Crystal  Case  Functional  Remark  Result
freestanding HfO2 membrane with (101) faces and 8 cation layers, derived from the polar oIII polymorph (Pca2_1)  polar axis c, with 2 × (OH⁻ added on the positive face and H⁺ added on the negative face) per 36 Å² cell  PBEsol on r²SCAN+rVV10 geometries  not checked against measurements; sensitive to the arrangement of H  E_vac(P+ face) − E_vac(P− face) 0.00 eV
freestanding Hf0.5Zr0.5O2 membrane with (001) faces and 3 cation layers, derived from the polar oIII polymorph (Pca2_1)  polar axis c, Hf and Zr in alternate planes, with 1 × (OH⁻ added on the positive face and H⁺ added on the negative face) per 26 Å² cell  HSE06 on r²SCAN+rVV10 geometries  not checked against measurements; sensitive to the arrangement of H  E_vac(P+ face) − E_vac(P− face) -0.31 eV; IE shift vs. bare film (from bulk E_v, avg. of both faces) -0.44 eV